Calculated properties

1. W$_{2}$Ru$_{3}$Al$_{3}$ (Amm2): PET-OMAD-S (machine-learned potential) lowest zone-center optical phonon frequency (negative if imaginary) 103.7 cm⁻¹